DFT results

freestanding ZrO$_{2}$ membrane with ($\bar{1}$01) faces and 8 cation layers, derived from the monoclinic P21/c polymorph, at +1.5% biaxial strain, bare
functional: one-shot HSE06 on r2SCAN+rVV10 orbitals and geometries
remark: not checked against measurements; the k-mesh can miss a band edge
electron affinity from the bulk CBM, averaged over both surfaces: 1.95 eV

Mo(110), with half a layer of O in threefold hollows (2×1), reaction H2 → H* + H* (on the surface's metal atoms), 1.12 nm² cell, gas at 10 Pa
functional: transition-state theory on rev-vdW-DF2//r2SCAN+rVV10
remark: r2SCAN+rVV10 missed its lab check on barriers; assumes that the H is carried off
log10 of the net turnover frequency in s⁻¹ at 150 °C, neglecting competing reactions: 2.7
log10 of the net turnover frequency in s⁻¹ at 250 °C, neglecting competing reactions: 2.7
log10 of the net turnover frequency in s⁻¹ at 350 °C, neglecting competing reactions: 2.7
log10 of the net turnover frequency in s⁻¹ at 450 °C, neglecting competing reactions: 2.7

adsorbed Si$_{3}$H$_{8}$ on the Mo–Si-terminated t-MoSi$_{2}$(110) surface (t = tetragonal)
functional: r2SCAN+rVV10//rev-vdW-DF2
remark: the same calculation in rev-vdW-DF2 missed its lab check; an adsorbate has partly split
adsorbate binding energy (negative = attractive): -3.41 eV
formation energy relative to SiH$_{4}$(g) and H$_{2}$(g): -3.23 eV

gas-phase dissociative electron attachment e⁻ + Si(allyl)Me3 → Si(allyl)Me2⁻ (rearranged) + CH3
functional: r2SCAN-D4//ωB97X-D3(BJ)
remark: not checked against measurements
thermochemical threshold at 0 K: 2.68 eV